{"compound": "ZrSnS4", "space_group": "P21", "system": "Sc substituting for Zr, 1 in 4", "method": "PBEsol", "substitution energy E_sub [eV]": 0.6}